Crystal; Space group; Method; Shear modulus G [GPa]; Young's modulus of elasticity [GPa]; Poisson ratio (ν); Mass density [g/cm³]; Bulk modulus [GPa]; Universal anisotropy index (5G_V/GR + KV/KR − 6)
La2Ru2Al2C; C2/m; DFT (r2SCAN); 37.5; 96.8; 0.29; 6.39; 70.5; 0.95